First-principles data

According to r2SCAN meta-GGA, B2O3-I has a mean atoms-in-molecules (AIM) basin volume for B of 1.4 Å³ and a mean atoms-in-molecules (AIM) basin volume for O of 14.3 Å³.

According to r2SCAN+rVV10, C14H24FeKN8 [I4/m, #87] has a mean atoms-in-molecules (AIM) basin volume for K of 22.5 Å³, a mean atoms-in-molecules (AIM) basin volume for Fe of 7.8 Å³, a mean atoms-in-molecules (AIM) basin volume for C of 9.4 Å³, a mean atoms-in-molecules (AIM) basin volume for N of 18.3 Å³ and a mean atoms-in-molecules (AIM) basin volume for H of 5.8 Å³.

At the r2SCAN meta-GGA level, TiV4S8 [P63/mmc] shows a mean atoms-in-molecules (AIM) basin volume for Ti of 9.3 Å³, a mean atoms-in-molecules (AIM) basin volume for V of 9.3 Å³ and a mean atoms-in-molecules (AIM) basin volume for S of 21.2 Å³.

At the r2SCAN meta-GGA level, HoCuPb [P63/mmc] shows a mean atoms-in-molecules (AIM) basin volume for Ho of 17.7 Å³, a mean atoms-in-molecules (AIM) basin volume for Cu of 17.9 Å³ and a mean atoms-in-molecules (AIM) basin volume for Pb of 30.7 Å³.

According to r2SCAN+rVV10, C12H8N2O6U [Cc] has a mean atoms-in-molecules (AIM) basin volume for N of 13.2 Å³, a mean atoms-in-molecules (AIM) basin volume for H of 6.0 Å³, a mean atoms-in-molecules (AIM) basin volume for U of 15.0 Å³, a mean atoms-in-molecules (AIM) basin volume for C of 9.4 Å³ and a mean atoms-in-molecules (AIM) basin volume for O of 16.7 Å³.

At the r2SCAN+rVV10 level, InZr4S8 [R-3m] shows a mean atoms-in-molecules (AIM) basin volume for In of 24.6 Å³, a mean atoms-in-molecules (AIM) basin volume for Zr of 12.6 Å³ and a mean atoms-in-molecules (AIM) basin volume for S of 30.0 Å³.

At the r2SCAN meta-GGA level, Zn3Ni2Mg [P6/mmm, #191] shows a mean atoms-in-molecules (AIM) basin volume for Mg of 6.8 Å³, a mean atoms-in-molecules (AIM) basin volume for Ni of 16.3 Å³ and a mean atoms-in-molecules (AIM) basin volume for Zn of 15.4 Å³.

According to r2SCAN meta-GGA, Ta7Ir [Pm-3] has a mean atoms-in-molecules (AIM) basin volume for Ta of 16.8 Å³ and a mean atoms-in-molecules (AIM) basin volume for Ir of 23.8 Å³.

According to r2SCAN meta-GGA, Zn10AgZr [Pmmm, #47] has a mean atoms-in-molecules (AIM) basin volume for Zr of 16.8 Å³, a mean atoms-in-molecules (AIM) basin volume for Ag of 20.9 Å³ and a mean atoms-in-molecules (AIM) basin volume for Zn of 14.8 Å³.

According to r2SCAN meta-GGA, Zn4AgIr [C2/m, #12] has a mean atoms-in-molecules (AIM) basin volume for Ir of 19.4 Å³, a mean atoms-in-molecules (AIM) basin volume for Ag of 17.6 Å³ and a mean atoms-in-molecules (AIM) basin volume for Zn of 12.3 Å³.

According to r2SCAN+rVV10, C17H12ClN3O5 [P-1, #2] has a mean atoms-in-molecules (AIM) basin volume for C of 9.5 Å³, a mean atoms-in-molecules (AIM) basin volume for H of 5.5 Å³, a mean atoms-in-molecules (AIM) basin volume for O of 16.1 Å³, a mean atoms-in-molecules (AIM) basin volume for N of 13.1 Å³ and a mean atoms-in-molecules (AIM) basin volume for Cl of 29.9 Å³.

At the r2SCAN+rVV10 level, NbIBrCl2 [Immm] shows a mean atoms-in-molecules (AIM) basin volume for Nb of 13.2 Å³, a mean atoms-in-molecules (AIM) basin volume for I of 38.6 Å³, a mean atoms-in-molecules (AIM) basin volume for Br of 32.9 Å³ and a mean atoms-in-molecules (AIM) basin volume for Cl of 29.4 Å³.

According to r2SCAN meta-GGA, SrCaC2O6 [C2/c, #15] has a mean atoms-in-molecules (AIM) basin volume for Sr of 16.8 Å³, a mean atoms-in-molecules (AIM) basin volume for Ca of 11.7 Å³, a mean atoms-in-molecules (AIM) basin volume for C of 3.1 Å³ and a mean atoms-in-molecules (AIM) basin volume for O of 15.1 Å³.

According to r2SCAN meta-GGA, Sn3GaRh2Ca2 [Cm, #8] has a mean atoms-in-molecules (AIM) basin volume for Ca of 14.0 Å³, a mean atoms-in-molecules (AIM) basin volume for Rh of 23.2 Å³, a mean atoms-in-molecules (AIM) basin volume for Ga of 19.6 Å³ and a mean atoms-in-molecules (AIM) basin volume for Sn of 25.7 Å³.

At the r2SCAN meta-GGA level, GaZn14Ag [Amm2, #38] shows a mean atoms-in-molecules (AIM) basin volume for Ag of 18.0 Å³, a mean atoms-in-molecules (AIM) basin volume for Zn of 14.6 Å³ and a mean atoms-in-molecules (AIM) basin volume for Ga of 16.1 Å³.

At the r2SCAN+rVV10 level, Pd2Te3 [R-3c] shows a mean atoms-in-molecules (AIM) basin volume for Pd of 18.4 Å³ and a mean atoms-in-molecules (AIM) basin volume for Te of 28.6 Å³.

At the r2SCAN+rVV10 level, C30H26Cu3N4O10 [P-1, #2] shows a mean atoms-in-molecules (AIM) basin volume for N of 11.5 Å³, a mean atoms-in-molecules (AIM) basin volume for H of 6.1 Å³, a mean atoms-in-molecules (AIM) basin volume for Cu of 10.1 Å³, a mean atoms-in-molecules (AIM) basin volume for C of 9.8 Å³ and a mean atoms-in-molecules (AIM) basin volume for O of 14.1 Å³.

At the r2SCAN meta-GGA level, Al8CoFe2 [C2/m, #12] shows a mean atoms-in-molecules (AIM) basin volume for Fe of 25.2 Å³, a mean atoms-in-molecules (AIM) basin volume for Co of 29.9 Å³ and a mean atoms-in-molecules (AIM) basin volume for Al of 9.6 Å³.

At the r2SCAN meta-GGA level, Ga2NiHf [Cmcm, #63] shows a mean atoms-in-molecules (AIM) basin volume for Hf of 14.4 Å³, a mean atoms-in-molecules (AIM) basin volume for Ni of 14.4 Å³ and a mean atoms-in-molecules (AIM) basin volume for Ga of 15.5 Å³.

According to r2SCAN meta-GGA, RuNiYB2 [I-4m2, #119] has a mean atoms-in-molecules (AIM) basin volume for Y of 14.2 Å³, a mean atoms-in-molecules (AIM) basin volume for Ni of 11.7 Å³, a mean atoms-in-molecules (AIM) basin volume for Ru of 16.1 Å³ and a mean atoms-in-molecules (AIM) basin volume for B of 11.2 Å³.

At the r2SCAN+U level, CoPO4 [Pca2_1, #29] shows a mean atoms-in-molecules (AIM) basin volume for Co of 10.0 Å³, a mean atoms-in-molecules (AIM) basin volume for P of 2.8 Å³ and a mean atoms-in-molecules (AIM) basin volume for O of 18.3 Å³.

According to r2SCAN meta-GGA, Mn2U2C3 [C2/m, #12] has a mean atoms-in-molecules (AIM) basin volume for U of 17.4 Å³, a mean atoms-in-molecules (AIM) basin volume for Mn of 9.4 Å³ and a mean atoms-in-molecules (AIM) basin volume for C of 10.4 Å³.

According to r2SCAN+rVV10, CuCs2Sb [Cmcm, #63] has a mean atoms-in-molecules (AIM) basin volume for Cs of 40.5 Å³, a mean atoms-in-molecules (AIM) basin volume for Cu of 26.1 Å³ and a mean atoms-in-molecules (AIM) basin volume for Sb of 49.1 Å³.

According to r2SCAN meta-GGA, Mn2Mo [P6_3/mmc, #194] has a mean atoms-in-molecules (AIM) basin volume for Mo of 16.5 Å³ and a mean atoms-in-molecules (AIM) basin volume for Mn of 12.1 Å³.

At the r2SCAN+rVV10 level, CaS2H2 [P-3m1, #164] shows a mean atoms-in-molecules (AIM) basin volume for Ca of 13.9 Å³, a mean atoms-in-molecules (AIM) basin volume for H of 6.6 Å³ and a mean atoms-in-molecules (AIM) basin volume for S of 33.7 Å³.

At the r2SCAN meta-GGA level, Pt9In2Sn [P4/mmm] shows a mean atoms-in-molecules (AIM) basin volume for Pt of 17.3 Å³, a mean atoms-in-molecules (AIM) basin volume for In of 12.8 Å³ and a mean atoms-in-molecules (AIM) basin volume for Sn of 13.4 Å³.

At the r2SCAN+rVV10 level, K3Sm2DyS6 [C2/m] shows a mean atoms-in-molecules (AIM) basin volume for K of 20.8 Å³, a mean atoms-in-molecules (AIM) basin volume for Sm of 17.8 Å³, a mean atoms-in-molecules (AIM) basin volume for Dy of 15.8 Å³ and a mean atoms-in-molecules (AIM) basin volume for S of 33.5 Å³.

According to r2SCAN+rVV10, K3U3GeS8 [R-3m] has a mean atoms-in-molecules (AIM) basin volume for K of 21.5 Å³, a mean atoms-in-molecules (AIM) basin volume for U of 20.4 Å³, a mean atoms-in-molecules (AIM) basin volume for Ge of 17.4 Å³ and a mean atoms-in-molecules (AIM) basin volume for S of 32.6 Å³.

According to r2SCAN meta-GGA, FrBe2BO3F2 [R32, #155] has a mean atoms-in-molecules (AIM) basin volume for Fr of 40.4 Å³, a mean atoms-in-molecules (AIM) basin volume for Be of 1.4 Å³, a mean atoms-in-molecules (AIM) basin volume for B of 1.7 Å³, a mean atoms-in-molecules (AIM) basin volume for O of 15.6 Å³ and a mean atoms-in-molecules (AIM) basin volume for F of 16.6 Å³.

According to r2SCAN meta-GGA, MnCrAs2 [Pmma, #51] has a mean atoms-in-molecules (AIM) basin volume for Cr of 11.4 Å³, a mean atoms-in-molecules (AIM) basin volume for Mn of 11.6 Å³ and a mean atoms-in-molecules (AIM) basin volume for As of 23.2 Å³.

At the r2SCAN meta-GGA level, Al5Fe6Nb [Immm, #71] shows a mean atoms-in-molecules (AIM) basin volume for Nb of 13.8 Å³, a mean atoms-in-molecules (AIM) basin volume for Fe of 17.0 Å³ and a mean atoms-in-molecules (AIM) basin volume for Al of 7.5 Å³.

At the r2SCAN+rVV10 level, Bi5Ba8Se [I-4, #82] shows a mean atoms-in-molecules (AIM) basin volume for Ba of 31.0 Å³, a mean atoms-in-molecules (AIM) basin volume for Bi of 56.7 Å³ and a mean atoms-in-molecules (AIM) basin volume for Se of 45.3 Å³.